low-density amorphous structure of InGaZnO₄ at 5.53 grams per cubic centimetre, Zn atom (bonded to 4 O; 3.84 Å from the defect) at an O vacancy holding two H (charge +2; as one H on metal and a hydroxyl; the missing O was bonded to 1 In and 2 Ga; nearest metals Ga at 1.7 Å, In at 2.2 Å, Ga at 2.5 Å, Zn at 3.0 Å and Ga at 3.5 Å) by HSE06 on r²SCAN geometries (remark: such values missed their lab check; a learned potential made the glass) -> C_Q (e²qQ/h) of ⁶⁷Zn 27.2 MHz